{"formula": "Pb6S5Se", "sg": "C2/m", "xc": "GGA-PBEsol", "lattice constant a [Å]": 7.261, "unit-cell edge length b [Å]": 12.58, "c [Å]": 7.263, "calculated density [g/cc]": 7.872, "nearest-neighbor distance averaged over all atoms [Å]": 2.941, "β angle of the conventional unit cell [°]": 109.5}
{"formula": "Ga2PAs", "sg": "Pmn21", "xc": "r²SCAN", "G_Hill [GPa]": 51.99, "polycrystalline Young's modulus (Hill) [GPa]": 128.1, "ν_H": 0.232, "Vickers hardness (empirical model) [GPa]": 7.851, "longitudinal sound velocity v_l (polycrystalline) [km s⁻¹]": 5.601, "polycrystalline shear wave velocity [km s⁻¹]": 3.309}
{"formula": "ZnCd2Se2Te", "sg": "P3m1", "xc": "GLLB-SC", "calculated band gap [eV]": 1.23}
{"formula": "(100)-oriented ordered Ga0.4Al0.6P0.2As0.8 surface", "sg": "I-4m2", "case": "4.0 Å film", "xc": "GGA-PBEsol", "ionization energy [eV]": 5.49}
{"formula": "LuAlTa2O8", "sg": "Immm", "xc": "PW91", "effective mass of electrons [mₑ]": 0.99}
{"formula": "Au (gold)", "case": "film with its surfaces parallel to the (111) planes, about 7 Å thick, with Ag for the outermost Au", "xc": "GGA-PBE", "DOS within ~0.2 eV of E_F [states/eV per atom]": 0.306}
{"formula": "Na4SiGeS4O2", "sg": "Cm", "xc": "GGA-PBE", "directionally averaged hole effective mass (harmonic mean) [mₑ]": 1.854, "alloy formation enthalpy from the Cm parent compounds Na4SiGeO6 and Na4SiGeS6 [meV/atom]": -35.93}
{"formula": "PbBr2 (lead bromide)", "sg": "Cmce", "case": "two-dimensional structure, 4 layers", "xc": "HSE", "electron affinity χ [eV]": 4.05}
{"formula": "InAl5N6", "sg": "Cm", "case": "neutral N vacancy (site 3 of 6), 36-atom cell, from the pure elements", "xc": "BLYP", "remark": "doubtful: it includes the strain energy of another functional's geometry", "energy of formation [eV]": 6.45}
{"formula": "Cr2GaC MAX phase", "sg": "P63/mmc", "xc": "r²SCAN", "DOS within ~0.4 eV of E_F [states/eV per atom]": 0.794}
{"formula": "1T-platinum diselenide", "sg": "P-3m1", "case": "two-dimensional structure, 4 layers", "xc": "GGA-PBEsol", "remark": "doubtful", "DOS within ~0.2 eV of E_F [states/eV per atom]": 0.208}
{"formula": "ordered PbSnS1.5Se1.5", "sg": "C2/m", "case": "two-dimensional structure, 1 layer", "xc": "PET-OMAD-S (machine-learned potential)", "remark": "doubtful: it includes the strain energy of another functional's geometry", "E_form [eV per atom]": -0.31}